Computed values

| Compound | Space group | System | Theory | Remark | Result |
|---|---|---|---|---|---|
| MgAgInTe₃ | Cm, no. 8 | cell parameters taken from MgAgGaTe₃ | PBEsol | - | calculated band gap 0.5 eV |
| BaSrS₂O₆ | R3̄, no. 148 | - | HSE06 | - | lowest optical phonon at the zone centre (negative if imaginary) 48.55 cm⁻¹ |
| Cd₆S₅Se | P31m, no. 157 | - | SevenNet-0 (machine-learned potential) | - | shear modulus (Hill average) 13.53 GPa; Young's modulus (Hill average) 37.23 GPa; elastic constant C11 68.43 GPa; elastic constant C12 43.16 GPa; elastic constant C13 36.42 GPa; elastic constant C33 79.94 GPa |
| MgSrZnN₂ | I4mm, no. 107 | - | PET-OMat-S (machine-learned potential) | without LO-TO splitting | highest zone-center phonon frequency 711 cm-1 |
| MgPb₄Se₅ | R3m, no. 160 | - | rev-vdW-DF2 | doubtful: the cell isn't fully relaxed | formation energy -0.5 eV/atom |
| YScGa₂N₄ | P4mm, no. 99 | - | LDA | - | calculated smallest direct gap 0.366 eV |
| Cs2ThBr6 | P-3m1 | - | r²SCAN | - | density 4.549 g/cm³; mean distance to the nearest neighbour 3.082 Å; lattice constant a 7.990 Å; lattice constant c 6.452 Å; mean distance from Br to its nearest neighbour 2.841 Å |
| ordered Ba₀.₅Sr₀.₅O₂ | Cmmm, no. 65 | - | PBEsol | doubtful: two programs disagree under PBEsol | static dielectric constant 21 |